Relaxed structures from a DFT study of these cases:
- N on Si's site with added H near the interface of SiO2 on Si(001) (model 2)
- N on Si's site near the interface of SiO2 on Si(001) (model 2)

They can include metastable forms and reference structures, such as a clean host or a free molecule. Learned potentials proposed many of the starting structures, and made any amorphous part.

A periodic cell (H6NO84Si166, charge +1), relaxed in r2SCAN:
257
Lattice="12.1738 0 0 0 12.1738 0 0.0833 -0.0539 29.9199" pbc="T T T"
H 12.093 8.198 0.073
Si 9.036 6.977 0.231
Si 6.995 10.767 0.548
Si 4.063 5.267 0.675
O 7.82 7.962 0.682
Si 0.905 0.426 0.811
O 8.563 5.606 0.952
H 3.493 1.246 1.137
Si 10.019 3.03 1.089
O 3.809 6.815 1.074
Si 11.131 7.781 1.109
Si 4.878 1.776 1.23
Si 12.154 4.122 1.232
O 2.011 11.444 1.161
Si 10.876 11.665 1.261
O 2.938 9.123 1.908
Si 7.278 8.87 1.954
Si 6.115 0.073 2.224
Si 8.694 4.611 2.244
Si 1.094 2.355 2.298
Si 4.698 3.778 2.376
Si 3.495 7.672 2.427
Si 9.884 1.172 2.485
Si 12.014 6.092 2.48
Si 10.957 9.683 2.479
Si 2.474 10.59 2.474
Si 6.695 4.293 3.546
Si 5.546 8.026 3.514
Si 7.895 0.687 3.646
Si 8.993 9.219 3.635
Si 4.319 11.522 3.628
Si 2.915 3.03 3.684
Si 1.751 6.705 3.722
Si 10.231 5.484 3.836
Si 0.592 10.257 3.848
Si 11.608 1.837 3.881
Si 6.085 6.153 4.901
Si 3.635 1.19 4.984
Si 7.263 2.498 5.005
Si 4.901 9.74 5.028
Si 8.453 11.023 5.035
Si 2.35 4.864 5.058
Si 9.597 7.381 5.059
Si 10.931 3.68 5.168
Si 1.18 8.465 5.184
Si 12.174 12.139 5.153
Si 4.248 5.509 6.312
Si 1.853 0.597 6.433
Si 5.44 1.849 6.368
Si 9.068 3.064 6.435
Si 7.807 6.736 6.41
Si 11.458 7.928 6.449
Si 3.062 9.132 6.415
Si 6.663 10.392 6.42
Si 10.284 11.578 6.434
Si 0.575 4.306 6.494
Si 4.837 3.689 7.718
Si 3.636 7.305 7.746
Si 6.038 0.03 7.769
Si 9.671 1.233 7.792
Si 1.205 2.437 7.779
Si 8.453 4.907 7.766
Si 12.102 6.13 7.828
Si 7.241 8.563 7.779
Si 10.903 9.768 7.811
Si 2.448 10.958 7.795
Si 11.537 1.816 9.12
Si 3.026 3.077 9.122
Si 6.641 4.283 9.124
Si 1.796 6.758 9.13
Si 5.415 7.96 9.129
Si 9.065 9.155 9.144
Si 0.596 10.377 9.142
Si 7.842 0.631 9.152
Si 10.268 5.506 9.152
Si 4.24 11.597 9.175
Si 10.878 3.642 10.446
Si 6.063 6.144 10.45
Si 12.168 0.018 10.523
Si 3.619 1.26 10.521
Si 7.184 2.442 10.512
Si 2.403 4.915 10.458
Si 9.699 7.355 10.511
Si 1.204 8.572 10.535
Si 4.81 9.758 10.537
Si 8.477 10.983 10.505
Si 9.058 2.985 11.796
Si 0.542 4.289 11.756
Si 4.255 5.538 11.8
Si 7.854 6.776 11.839
Si 1.824 0.634 11.909
Si 11.529 7.981 11.876
Si 6.634 10.419 11.856
Si 10.34 11.534 11.853
Si 5.365 1.899 11.966
Si 2.996 9.184 11.959
Si 8.402 4.848 13.046
Si 12.106 6.089 13.128
Si 9.68 1.159 13.176
Si 1.18 2.528 13.153
Si 3.65 7.286 13.224
Si 7.318 8.65 13.213
Si 5.967 0.018 13.269
Si 4.741 3.807 13.303
Si 10.974 9.775 13.323
Si 2.405 11.011 13.369
Si 11.547 1.816 14.434
Si 10.205 5.407 14.371
Si 7.854 0.522 14.537
Si 1.817 6.507 14.491
Si 2.784 3.453 14.633
Si 6.693 4.323 14.565
Si 5.497 8.018 14.556
Si 9.129 9.203 14.682
Si 0.61 10.362 14.777
Si 4.191 11.69 14.778
N 2.016 4.948 15.418
Si 10.921 3.631 15.746
Si 7.417 2.43 15.783
Si 6.485 6.307 15.834
Si 9.5 7.137 15.771
Si 12.151 0.185 16.01
Si 3.57 1.573 15.978
Si 1.229 8.318 15.952
Si 4.862 9.707 16.127
Si 8.484 11.021 16.115
O 7.997 6.72 16.438
Si 0.58 4.864 16.528
Si 11.664 7.033 16.933
Si 4.491 6.269 17.144
Si 10.1 0.264 17.208
Si 5.594 2.075 17.155
Si 9.329 2.581 17.172
Si 3.254 8.31 17.3
Si 1.761 1.02 17.377
Si 6.759 10.074 17.538
O 5.633 3.521 17.931
O 1.04 4.292 17.975
H 2.212 12.064 18.225
O 5.866 0.954 18.294
O 11.431 7.287 18.546
O 8.964 3.278 18.624
Si 4.485 4.428 18.614
O 10.701 9.851 18.627
Si 1.708 3.01 18.713
O 3.264 3.422 18.9
O 3 8.471 18.918
Si 5.962 11.694 19.026
O 8.967 7.975 19.235
Si 10.671 11.386 19.188
Si 10.535 8.394 19.318
Si 7.413 8.488 19.288
O 6.387 7.205 19.443
O 4.49 11.345 19.616
O 12.143 11.768 19.776
O 5.015 5.015 20.014
O 1.088 2.947 20.191
Si 9.101 3.09 20.232
O 6.964 11.793 20.287
O 9.589 11.513 20.396
O 10.678 2.97 20.532
Si 3.011 8.289 20.54
H 7.256 9.253 20.545
Si 5.545 6.418 20.616
O 8.409 1.719 20.696
O 11.14 8.547 20.798
O 2.338 0.033 20.87
Si 8.308 0.14 21.002
O 8.413 4.313 21.045
O 4.24 7.313 20.988
O 1.565 7.759 21.024
Si 3.655 11.26 20.999
O 3.229 9.724 21.225
Si 0.749 12.078 21.172
Si 12.086 2.741 21.27
Si 0.089 7.804 21.702
O 0.102 1.234 21.825
O 6.51 5.984 21.843
O 11.74 6.278 21.809
O 0.585 10.874 22.203
O 4.584 11.694 22.237
Si 7.437 4.713 22.292
H 8.228 12.069 22.439
O 12.185 3.755 22.501
O 6.566 3.401 22.696
Si 11.996 5.261 23.03
O 0.073 8.564 23.142
Si 12.193 10.145 23.516
O 8.273 5.149 23.609
O 1.168 5.771 23.738
Si 4.603 0.003 23.777
O 4.974 1.569 23.752
O 10.693 10.703 23.774
Si 6.132 2.635 24.065
O 10.815 5.379 24.107
O 3.135 11.908 24.404
Si 9.446 4.778 24.671
O 5.705 11.401 24.651
O 7.384 1.857 24.755
O 9.625 3.168 24.772
O 0.965 10.457 24.8
O 8.2 10.643 24.787
O 5.607 6.358 24.942
O 3.254 5.179 25.015
O 6.321 8.881 24.971
Si 9.729 11.079 25.022
O 5.534 3.742 25.07
O 9.692 0.524 25.223
Si 1.676 5.392 25.211
Si 8.863 1.904 25.432
Si 6.724 10.393 25.37
Si 4.768 5.086 25.489
Si 2.363 10.96 25.459
O 0.981 3.976 25.632
Si 6.032 7.598 25.891
O 3.291 9.698 25.868
O 9.175 5.438 26.122
O 1.31 6.616 26.212
O 10.308 10.166 26.221
O 2.889 2.428 26.625
O 0.421 1.555 26.825
Si 1.355 2.905 26.797
O 7.349 7.232 26.751
O 2.098 11.736 26.848
O 4.829 7.903 26.927
O 8.727 2.208 27.012
O 6.668 10.546 27
O 4.751 5.163 27.105
H 3.605 2.681 27.218
Si 8.256 6.023 27.315
Si 3.709 9 27.279
O 12.003 8.497 27.499
Si 1.083 7.435 27.596
Si 11.11 9.867 27.579
Si 0.876 0.224 27.665
O 7.303 4.808 27.826
O 2.408 8.311 27.943
O 11.978 11.207 27.869
O 5.403 2.93 28.102
O 1.089 3.692 28.17
Si 5.756 4.518 28.176
O 5.471 0.302 28.271
O 4.396 10.062 28.306
Si 5.807 10.877 28.361
O 9.261 0.155 28.499
Si 8.844 1.721 28.534
O 9.135 6.614 28.547
O 0.892 6.29 28.743
O 9.978 9.786 28.765
Si 5.833 1.679 29.051
O 1.263 0.735 29.16
O 7.428 1.815 29.304
Si 1.272 4.798 29.31
O 9.839 2.66 29.399
O 5.448 5.154 29.621
Si 9.366 11.096 29.584
O 2.845 4.726 29.759

A periodic cell (H6NO84Si166, charge +1), relaxed in r2SCAN:
257
Lattice="12.1738 0 0 0 12.1738 0 0.0833 -0.0539 29.9199" pbc="T T T"
H 12.116 8.184 0.073
Si 9.052 6.938 0.208
Si 7.023 10.742 0.554
Si 4.105 5.251 0.669
O 7.843 7.928 0.674
Si 0.925 0.409 0.836
O 8.591 5.57 0.945
Si 10.051 3.008 1.107
O 3.879 6.802 1.075
Si 11.15 7.751 1.097
H 3.514 1.226 1.155
Si 4.901 1.751 1.234
Si 0.015 4.093 1.227
O 2.038 11.424 1.162
Si 10.901 11.641 1.278
O 2.977 9.099 1.907
Si 7.312 8.837 1.952
Si 6.142 0.048 2.229
Si 1.124 2.335 2.316
Si 8.727 4.591 2.252
Si 4.734 3.758 2.375
Si 3.537 7.649 2.429
Si 9.914 1.149 2.502
Si 12.045 6.066 2.472
Si 10.984 9.649 2.481
Si 2.505 10.564 2.473
Si 5.583 8 3.526
Si 6.729 4.266 3.554
Si 9.024 9.184 3.641
Si 4.35 11.492 3.635
Si 7.923 0.657 3.656
Si 2.954 3.006 3.691
Si 1.787 6.674 3.715
Si 10.268 5.461 3.84
Si 0.625 10.223 3.846
Si 11.639 1.812 3.897
Si 6.122 6.123 4.913
Si 3.671 1.162 4.992
Si 7.297 2.469 5.015
Si 4.938 9.711 5.042
Si 8.486 10.989 5.041
Si 2.385 4.838 5.064
Si 9.635 7.351 5.071
Si 10.962 3.656 5.178
Si 1.218 8.43 5.184
Si 0.037 12.105 5.156
Si 4.284 5.478 6.325
Si 1.891 0.559 6.439
Si 5.474 1.817 6.38
Si 9.102 3.031 6.448
Si 7.848 6.699 6.425
Si 3.098 9.093 6.425
Si 6.705 10.354 6.436
Si 10.323 11.538 6.438
Si 0.611 4.271 6.503
Si 11.501 7.896 6.459
Si 4.872 3.657 7.734
Si 6.077 -0.004 7.779
Si 9.715 1.194 7.796
Si 1.243 2.397 7.787
Si 8.489 4.87 7.787
Si 12.14 6.092 7.836
Si 3.678 7.27 7.765
Si 7.287 8.524 7.8
Si 10.944 9.734 7.824
Si 2.481 10.917 7.805
Si 11.577 1.771 9.132
Si 3.059 3.037 9.134
Si 6.674 4.247 9.149
Si 1.832 6.717 9.141
Si 7.889 0.591 9.154
Si 10.313 5.461 9.168
Si 5.462 7.918 9.155
Si 9.12 9.106 9.166
Si 0.632 10.344 9.166
Si 4.279 11.546 9.178
Si 3.656 1.207 10.519
Si 7.242 2.4 10.521
Si 10.93 3.592 10.461
Si 2.437 4.876 10.474
Si 6.106 6.106 10.492
Si 9.754 7.299 10.54
Si 1.236 8.529 10.547
Si 8.512 10.941 10.509
Si 12.199 -0.017 10.56
Si 4.856 9.718 10.561
Si 9.113 2.947 11.814
Si 0.584 4.243 11.783
Si 4.275 5.498 11.824
Si 1.875 0.605 11.934
Si 5.419 1.811 11.946
Si 7.915 6.73 11.875
Si 11.589 7.913 11.917
Si 6.691 10.37 11.879
Si 10.354 11.484 11.879
Si 3.024 9.145 11.963
Si 8.505 4.809 13.087
Si 9.7 1.116 13.201
Si 1.251 2.509 13.199
Si 12.162 6.015 13.196
Si 7.362 8.602 13.249
Si 4.839 3.726 13.25
Si 3.673 7.258 13.254
Si 10.963 9.701 13.337
Si 6.013 12.133 13.3
Si 2.424 10.96 13.38
Si 11.593 1.757 14.426
Si 6.754 4.242 14.516
Si 10.267 5.406 14.47
Si 5.524 7.991 14.541
Si 7.874 0.508 14.6
Si 2.972 3.346 14.645
Si 1.849 6.509 14.564
Si 0.589 10.316 14.748
Si 9.142 9.138 14.753
Si 4.23 11.573 14.786
N 2.414 4.992 15.64
Si 11.076 3.598 15.726
Si 6.317 6.17 15.754
Si 7.457 2.44 15.852
Si 9.378 7.056 15.908
Si 12.148 0.108 15.996
Si 3.642 1.442 15.996
Si 1.104 8.317 15.984
Si 4.824 9.579 16.155
Si 8.495 10.988 16.164
O 7.822 6.596 16.432
Si 0.901 4.461 16.695
Si 3.883 5.857 16.791
Si 10.113 0.294 17.233
Si 5.614 2.036 17.215
Si 9.439 2.631 17.167
Si 11.502 7.173 17.151
Si 3.131 8.157 17.249
Si 1.786 0.854 17.333
O 0.258 5.818 17.34
Si 6.739 9.991 17.545
O 5.433 3.43 18.046
H 2.218 11.901 18.195
O 5.972 0.898 18.304
Si 1.534 2.957 18.399
O 9.166 3.416 18.599
Si 4.221 4.356 18.593
O 11.276 7.616 18.691
O 10.303 10.054 18.845
O 3.022 8.343 18.875
O 2.987 3.389 19.012
Si 6.019 11.629 19.022
Si 10.611 11.582 19.315
Si 7.237 8.47 19.392
O 6.267 7.149 19.459
O 8.809 8.026 19.536
Si 10.322 8.599 19.536
O 0.413 3.145 19.561
O 4.543 11.318 19.61
O 12.153 11.741 19.822
O 4.741 5.081 19.922
Si 8.945 3.184 20.194
O 7.052 11.681 20.269
O 8.025 1.882 20.404
Si 2.93 8.286 20.5
Si 5.372 6.395 20.606
H 6.894 9.245 20.604
O 9.665 11.975 20.575
O 2.403 0.08 20.785
O 10.363 2.877 20.888
O 8.243 4.438 20.937
O 1.447 7.827 20.945
Si 8.202 0.382 20.982
Si 11.96 2.892 21.038
O 11.051 8.807 20.953
Si 3.665 11.25 20.962
Si 0.824 0.03 21.14
O 4.124 7.332 21.056
O 3.128 9.746 21.129
O 0.326 1.487 21.599
Si 12.212 7.986 21.739
O 6.286 5.908 21.852
O 11.596 6.508 21.879
O 0.176 4.014 22.107
O 4.567 11.607 22.241
Si 7.34 4.734 22.266
O 0.645 11.171 22.341
H 8.065 0.324 22.437
O 6.61 3.352 22.711
Si 11.982 5.349 22.923
O 0.203 8.756 23.155
O 8.235 5.207 23.534
Si 12.237 10.319 23.569
O 4.966 1.537 23.678
O 1.112 5.835 23.72
Si 4.606 -0.028 23.764
O 10.702 10.783 23.793
O 10.8 5.213 23.992
Si 6.094 2.609 24.063
O 3.152 11.921 24.432
Si 9.391 4.766 24.595
O 5.715 11.392 24.645
O 9.486 3.156 24.731
O 7.284 1.824 24.848
O 8.203 10.611 24.77
O 5.607 6.333 24.948
O 0.947 10.579 24.904
O 5.444 3.729 25.014
O 3.214 5.241 24.986
O 6.304 8.867 24.956
Si 9.713 11.094 25.038
Si 1.631 5.421 25.182
O 9.628 0.531 25.26
Si 6.726 10.372 25.359
Si 8.786 1.901 25.463
Si 4.719 5.082 25.471
Si 2.387 11.011 25.52
O 0.955 3.99 25.593
Si 6.025 7.585 25.881
O 3.283 9.718 25.899
O 9.168 5.466 26.042
O 1.268 6.625 26.207
O 10.305 10.179 26.228
O 2.915 2.504 26.499
O 7.35 7.241 26.74
O 0.451 1.57 26.828
Si 1.375 2.926 26.751
O 4.817 7.886 26.913
O 2.171 11.792 26.917
O 8.73 2.23 27.042
O 6.677 10.521 26.991
O 4.713 5.122 27.089
H 3.608 2.589 27.163
Si 8.255 6.013 27.267
Si 3.713 8.989 27.291
O 12.009 8.506 27.506
Si 1.079 7.432 27.6
Si 11.127 9.882 27.577
Si 0.9 0.247 27.687
O 7.287 4.794 27.744
O 2.412 8.295 27.95
O 12.01 11.216 27.852
O 5.42 2.894 28.083
O 1.161 3.703 28.137
Si 5.752 4.489 28.137
O 5.5 0.276 28.277
O 4.421 10.032 28.324
Si 5.832 10.849 28.365
O 9.278 0.156 28.513
O 9.131 6.567 28.522
Si 8.857 1.72 28.555
O 0.9 6.28 28.744
O 10.005 9.793 28.77
Si 5.85 1.659 29.054
O 1.256 0.755 29.189
O 7.441 1.808 29.327
Si 1.301 4.789 29.302
O 9.857 2.652 29.418
O 5.472 5.12 29.592
Si 9.388 11.094 29.596
O 2.865 4.732 29.778

A periodic cell (H6NO84Si166, charge +1), relaxed in r2SCAN:
257
Lattice="12.1738 0 0 0 12.1738 0 0.0833 -0.0539 29.9199" pbc="T T T"
H 12.1 8.21 0.07
Si 9.039 6.972 0.218
Si 7 10.77 0.549
Si 4.072 5.276 0.675
O 7.828 7.964 0.674
Si 0.913 0.428 0.812
O 8.57 5.607 0.953
H 3.505 1.252 1.148
Si 10.023 3.032 1.091
O 3.838 6.827 1.074
Si 11.136 7.782 1.099
Si 4.891 1.781 1.233
Si 12.159 4.121 1.232
O 2.024 11.45 1.16
Si 10.884 11.666 1.26
O 2.957 9.129 1.907
Si 7.291 8.871 1.95
Si 6.127 0.077 2.226
Si 8.706 4.616 2.248
Si 1.106 2.358 2.298
Si 4.713 3.786 2.375
Si 3.513 7.678 2.428
Si 9.896 1.175 2.486
Si 12.025 6.096 2.473
Si 10.968 9.683 2.475
Si 2.489 10.595 2.472
Si 5.562 8.03 3.518
Si 7.908 0.69 3.648
Si 6.709 4.299 3.55
Si 9.007 9.22 3.634
Si 4.333 11.525 3.629
Si 2.929 3.034 3.682
Si 1.765 6.708 3.715
Si 10.247 5.492 3.836
Si 0.605 10.258 3.842
Si 11.622 1.841 3.88
Si 6.104 6.158 4.907
Si 3.652 1.195 4.983
Si 7.281 2.504 5.006
Si 4.919 9.744 5.032
Si 8.47 11.025 5.035
Si 2.366 4.869 5.056
Si 9.616 7.387 5.062
Si 0.017 12.142 5.148
Si 10.949 3.686 5.166
Si 1.197 8.467 5.179
Si 4.263 5.515 6.314
Si 1.871 0.598 6.429
Si 5.456 1.856 6.366
Si 9.088 3.07 6.436
Si 7.828 6.739 6.417
Si 3.078 9.133 6.414
Si 6.684 10.392 6.424
Si 10.304 11.58 6.431
Si 0.593 4.31 6.493
Si 11.479 7.936 6.452
Si 4.856 3.696 7.72
Si 3.656 7.311 7.75
Si 6.058 0.036 7.763
Si 9.696 1.236 7.788
Si 1.227 2.437 7.775
Si 8.476 4.91 7.774
Si 12.123 6.134 7.826
Si 7.268 8.566 7.789
Si 10.925 9.777 7.816
Si 2.463 10.958 7.793
Si 7.866 0.631 9.139
Si 11.563 1.816 9.12
Si 3.043 3.082 9.121
Si 6.659 4.286 9.13
Si 1.813 6.764 9.131
Si 5.438 7.963 9.135
Si 10.296 5.509 9.157
Si 9.099 9.157 9.156
Si 0.616 10.39 9.155
Si 4.259 11.598 9.163
Si 10.916 3.639 10.445
Si 12.19 0.031 10.547
Si 3.637 1.257 10.511
Si 7.214 2.438 10.505
Si 2.422 4.924 10.459
Si 6.088 6.15 10.461
Si 9.735 7.352 10.526
Si 1.219 8.578 10.538
Si 4.839 9.77 10.536
Si 8.496 10.992 10.501
Si 9.092 2.981 11.779
Si 0.568 4.296 11.769
Si 4.267 5.544 11.8
Si 7.887 6.783 11.845
Si 1.857 0.665 11.931
Si 5.391 1.866 11.945
Si 11.566 7.974 11.908
Si 3.013 9.211 11.943
Si 6.665 10.424 11.86
Si 10.348 11.535 11.864
Si 8.461 4.844 13.024
Si 9.7 1.169 13.181
Si 1.23 2.573 13.199
Si 12.14 6.072 13.175
Si 3.682 7.322 13.208
Si 7.345 8.656 13.225
Si 5.986 0.007 13.289
Si 4.797 3.786 13.258
Si 10.959 9.768 13.338
Si 2.416 11.023 13.373
Si 11.577 1.829 14.432
Si 10.215 5.423 14.401
Si 6.74 4.279 14.488
Si 1.854 6.608 14.5
Si 5.517 8.049 14.528
Si 7.872 0.533 14.553
Si 2.917 3.439 14.667
Si 9.122 9.189 14.727
Si 0.589 10.396 14.754
Si 4.207 11.646 14.797
N 2.341 5.125 15.619
Si 11.018 3.664 15.738
Si 6.319 6.215 15.72
Si 7.459 2.454 15.792
Si 9.379 7.09 15.822
Si 12.145 0.192 16.006
Si 3.62 1.534 16.02
Si 1.131 8.379 15.952
Si 8.467 11.027 16.136
Si 4.814 9.631 16.154
O 7.831 6.646 16.386
Si 0.652 4.929 16.606
Si 3.835 5.895 16.753
Si 11.6 7.053 16.949
Si 10.101 0.283 17.216
Si 5.643 2.101 17.185
Si 9.397 2.622 17.162
Si 3.135 8.187 17.249
Si 1.754 1.002 17.37
Si 6.72 10.081 17.555
O 5.583 3.56 17.927
O 1.101 4.297 18.027
H 2.185 12.04 18.222
O 5.978 1.001 18.327
Si 4.327 4.399 18.521
O 9.049 3.349 18.601
O 11.453 7.343 18.562
Si 1.684 2.95 18.747
O 10.698 9.895 18.656
O 3.027 8.347 18.878
O 3.253 3.28 18.989
Si 5.954 11.724 19.037
O 8.972 7.991 19.199
Si 10.661 11.43 19.212
Si 10.529 8.431 19.33
Si 7.423 8.522 19.304
O 6.39 7.261 19.462
O 4.45 11.464 19.588
O 4.835 5.19 19.815
O 12.124 11.817 19.814
O 0.987 2.884 20.184
Si 9.062 3.099 20.207
O 6.928 11.742 20.327
O 9.566 11.563 20.406
O 8.291 1.734 20.544
Si 2.991 8.295 20.507
O 10.598 2.908 20.636
Si 5.481 6.461 20.559
H 7.326 9.286 20.564
O 11.114 8.569 20.819
O 2.314 0.097 20.899
Si 8.265 0.182 20.981
O 8.363 4.315 21.013
O 4.237 7.389 21.038
O 1.544 7.778 21.008
Si 3.622 11.306 20.97
O 3.163 9.773 21.099
Si 0.733 12.1 21.215
Si 12.034 2.716 21.32
Si 0.075 7.816 21.701
O 6.392 5.895 21.775
O 11.729 6.288 21.793
O 0.076 1.229 21.912
O 0.592 10.868 22.217
O 4.556 11.657 22.23
Si 7.376 4.689 22.258
H 8.223 0.034 22.435
O 12.185 3.773 22.505
O 6.562 3.347 22.683
Si 11.965 5.278 23.023
O 0.064 8.562 23.148
Si 12.182 10.142 23.526
O 8.209 5.164 23.567
O 4.948 1.546 23.738
Si 4.58 -0.021 23.767
O 1.121 5.799 23.752
O 10.68 10.704 23.77
Si 6.102 2.612 24.06
O 10.755 5.387 24.066
O 3.112 11.891 24.396
Si 9.384 4.789 24.63
O 5.685 11.386 24.643
O 9.559 3.177 24.727
O 7.338 1.842 24.787
O 0.943 10.451 24.818
O 8.185 10.641 24.778
O 5.595 6.353 24.943
O 5.493 3.739 25.034
O 3.228 5.199 24.997
O 6.307 8.874 24.974
Si 9.712 11.085 25.015
O 9.668 0.532 25.204
Si 1.651 5.408 25.213
Si 8.835 1.908 25.423
Si 6.711 10.387 25.366
Si 4.74 5.084 25.474
Si 2.346 10.957 25.465
O 0.957 3.992 25.635
Si 6.011 7.594 25.894
O 3.273 9.697 25.879
O 9.128 5.446 26.085
O 1.301 6.631 26.219
O 10.294 10.181 26.22
O 2.884 2.45 26.579
O 0.416 1.567 26.829
Si 1.352 2.916 26.788
O 7.323 7.236 26.766
O 2.092 11.748 26.848
O 4.803 7.894 26.925
O 8.748 2.221 27.005
O 6.66 10.546 26.996
O 4.725 5.146 27.09
H 3.598 2.651 27.195
Si 8.233 6.018 27.304
Si 3.695 8.999 27.288
O 11.99 8.507 27.498
Si 1.07 7.444 27.604
Si 11.1 9.878 27.575
Si 0.87 0.234 27.666
O 7.282 4.796 27.804
O 11.971 11.217 27.865
O 2.392 8.319 27.96
O 5.383 2.92 28.094
O 1.116 3.695 28.17
Si 5.737 4.509 28.16
O 5.465 0.298 28.275
O 4.395 10.056 28.311
Si 5.805 10.873 28.363
O 9.262 0.165 28.498
Si 8.847 1.732 28.527
O 9.124 6.595 28.535
O 0.878 6.291 28.744
O 9.971 9.795 28.763
Si 5.83 1.678 29.048
O 1.264 0.739 29.16
O 7.425 1.826 29.285
Si 1.273 4.803 29.312
O 9.837 2.668 29.401
O 5.443 5.151 29.605
Si 9.366 11.106 29.584
O 2.84 4.747 29.776
